At the PBEsol+D3(BJ) level, CS2 (P42/mnm) (under 0.5 GPa) shows an elastic stiffness constant C33 of 17.12 GPa, an elastic stiffness constant C44 of 5.48 GPa and a ν_VRH of 0.379.
At the r²SCAN level, IrRuNi4Al6 (I4mm) shows an elastic stiffness constant C33 of 255.4 GPa, an elastic stiffness constant C44 of 137.7 GPa, a ν_VRH of 0.284, a vL (polycrystal) of 6.484 km/s, a transverse acoustic velocity vT in polycrystalline form of 3.562 km/s and a θD^el of 511.5 K.
At the HSE level, Y2Pb (P4/nmm) shows an elastic stiffness constant C33 of 140.1 GPa, an elastic stiffness constant C44 of 36.78 GPa, a ν_VRH of 0.222, a vL (polycrystal) of 3.924 km/s, a transverse acoustic velocity vT in polycrystalline form of 2.346 km/s and a θD^el of 249.2 K.
According to r²SCAN, HfZr4Hg (P4/mmm) has an elastic stiffness constant C33 of 139.7 GPa, an elastic stiffness constant C44 of 54.96 GPa, a ν_VRH of 0.326, a vL (polycrystal) of 4.040 km/s, a transverse acoustic velocity vT in polycrystalline form of 2.055 km/s and a θD^el of 242.8 K.
According to GGA-PBEsol, Ti6SnBi2 (P-62m) (cell parameters taken from Zr6SnBi2) has an elastic stiffness constant C33 of 60.81 GPa, an elastic stiffness constant C44 of 19.56 GPa, a ν_VRH of 0.367, a vL (polycrystal) of 2.870 km/s, a transverse acoustic velocity vT in polycrystalline form of 1.317 km/s and a θD^el of 155.4 K.
At the GFN1-xTB (tight binding) level, TiO (P-62m) shows an elastic stiffness constant C33 of 315.6 GPa, an elastic stiffness constant C44 of 48.19 GPa, a ν_VRH of 0.328, a vL (polycrystal) of 6.934 km/s, a transverse acoustic velocity vT in polycrystalline form of 3.506 km/s and a θD^el of 541.4 K. When TiO (phase not stated) is measured, the Debye temperature is 410 K.
At the r²SCAN level, Nb4CrCuB4 (P4/m) shows an elastic stiffness constant C33 of 450.6 GPa, an elastic stiffness constant C44 of 223.7 GPa, a ν_VRH of 0.221, a vL (polycrystal) of 8.020 km/s, a transverse acoustic velocity vT in polycrystalline form of 4.801 km/s and a θD^el of 702.1 K.
At the GGA-PBEsol level, Cu3NbSe4 (I-42m) shows an elastic stiffness constant C33 of 90.85 GPa, an elastic stiffness constant C44 of 12.01 GPa, a ν_VRH of 0.427, a vL (polycrystal) of 3.956 km/s, a transverse acoustic velocity vT in polycrystalline form of 1.409 km/s and a θD^el of 172.2 K.
At the GGA-PBEsol level, NaZnF3 (R3c) shows an elastic stiffness constant C33 of 94.21 GPa, an elastic stiffness constant C44 of 32.76 GPa, a ν_VRH of 0.333, a vL (polycrystal) of 5.436 km/s, a transverse acoustic velocity vT in polycrystalline form of 2.719 km/s and a θD^el of 396.1 K.
At the HSE level, Ga2O6BrCl (R3m) shows an elastic stiffness constant C33 of 10.08 GPa, an elastic stiffness constant C44 of 5.91 GPa, a ν_VRH of 0.247, a vL (polycrystal) of 2.575 km/s, a transverse acoustic velocity vT in polycrystalline form of 1.492 km/s and a θD^el of 186.8 K.
According to r²SCAN, Co2WAl3 (P-4m2) has an elastic stiffness constant C33 of 223.6 GPa, an elastic stiffness constant C44 of 29.28 GPa, a ν_VRH of 0.359, a vL (polycrystal) of 5.520 km/s, a transverse acoustic velocity vT in polycrystalline form of 2.588 km/s and a θD^el of 352.0 K.
According to r²SCAN, Hf3GeO8 (I-42m) (cell parameters taken from Hf3SiO8) has an elastic stiffness constant C33 of 386.2 GPa, an elastic stiffness constant C44 of 27.60 GPa, a ν_VRH of 0.379, a vL (polycrystal) of 5.949 km/s, a transverse acoustic velocity vT in polycrystalline form of 2.623 km/s and a θD^el of 401.8 K.
According to LDA, Rb3ClBr2 (P-3m1) has an elastic stiffness constant C33 of 24.93 GPa, an elastic stiffness constant C44 of 16.02 GPa, a ν_VRH of 0.307, a vL (polycrystal) of 2.999 km/s, a transverse acoustic velocity vT in polycrystalline form of 1.583 km/s and a θD^el of 160.0 K.
At the HSE level, Ti2CoNi2Si4 (P-3m1) shows an elastic stiffness constant C33 of 220.8 GPa, an elastic stiffness constant C44 of 44.87 GPa, a ν_VRH of 0.385, a vL (polycrystal) of 6.584 km/s, a transverse acoustic velocity vT in polycrystalline form of 2.844 km/s and a θD^el of 399.8 K.
At the HSE level, AgGaS2 (P3m1) (cell parameters taken from AgAlS2) shows an elastic stiffness constant C33 of 196.8 GPa, an elastic stiffness constant C44 of 15.87 GPa, a ν_VRH of 0.365, a vL (polycrystal) of 4.800 km/s, a transverse acoustic velocity vT in polycrystalline form of 2.213 km/s and a θD^el of 281.2 K. When unstrained AgGaS2 (I-42d) is measured, the Poisson's ratio is 0.37 and the Debye temperature is 255 K (single crystal).
According to GGA-PBEsol, BaAu3Cu2 (P6/mmm) (on the lattice of BaPt3Cu2) has an elastic stiffness constant C33 of 242.2 GPa, an elastic stiffness constant C44 of 49.55 GPa, a ν_VRH of 0.349, a vL (polycrystal) of 4.131 km/s, a transverse acoustic velocity vT in polycrystalline form of 1.990 km/s and a θD^el of 256.0 K.